At the GGA-PBEsol level, CaCuAs (P-6m2) shows a bulk modulus B of 72 GPa. At the MACE-MPA-0 (machine-learned potential) level, Sr₂LaFeO₆ (No. 225) (remark: not the ground state) shows a bulk modulus B of 113 GPa. At the GGA-PBEsol level, Sr₂YCu₃O₆ (No. 123) shows a bulk modulus B of 119 GPa. According to PET-OMat-S (machine-learned potential), Mn₂Rh₆B (No. 225) has a bulk modulus B of 216 GPa.